Computed values

Compound & Space group & Functional & Titanium 3d density of states at the Fermi energy per eV per titanium atom & Copper 3d density of states at the Fermi energy per eV per copper atom & Gallium 4s density of states at the Fermi energy per eV per gallium atom & Gallium 4p density of states at the Fermi energy per eV per gallium atom \\
\hline
monoclinic Ti$_{3}$CuGa$_{3}$ & C2/m & r2SCAN & 0.95 & 0.11 & 0.015 & 0.16 \\